{"formula": "Li2TaSbN4", "sg": "C2/m", "xc": "MACE-MPA-0 (machine-learned potential)", "bulk modulus [GPa]": 110}
{"formula": "Pt", "measured": "bulk modulus = 279 GPa", "xc": "DFT-PBE", "bulk modulus [GPa]": 251}
{"formula": "Cs2AuBiI6", "sg": "P4/mmm", "xc": "MACE-MPA-0 (machine-learned potential)", "bulk modulus [GPa]": 15}
{"formula": "TaV4Si3", "sg": "I4/mcm", "xc": "PET-OMAD-S (machine-learned potential)", "bulk modulus [GPa]": 189}
{"formula": "Ga3ScO6", "sg": "R32", "xc": "MACE-MPA-0+D3(BJ) (machine-learned potential)", "bulk modulus [GPa]": 193}
{"formula": "TaNbO4", "sg": "Cmmm", "xc": "PET-OMat-S (machine-learned potential)", "bulk modulus [GPa]": 232}
{"formula": "GeBiSbTe4", "sg": "R3m", "xc": "MACE-MPA-0 (machine-learned potential)", "bulk modulus [GPa]": 39}
{"formula": "Cd4P2Se", "sg": "P-6m2", "xc": "PET-OMAD-S (machine-learned potential)", "bulk modulus [GPa]": 46}